formula, case, theory, remark, mean atomic charge of Ta from Bader analysis [e], mean atomic charge of Zr from Bader analysis [e], mean atomic charge of Ba from Bader analysis [e], mean atomic charge of O from Bader analysis [e]
"tetragonal P42/nmc ZrO2 with Ba and Ta substituting 6.25% and 12.5% of the cations, respectively", "zero stress, one Zr26Ta4Ba2O64 special quasirandom structure (SQS)", r2SCAN+rVV10, "the tetragonal cell is distorted, and is tetragonal only on average", 3.03, 2.69, 1.55, -1.33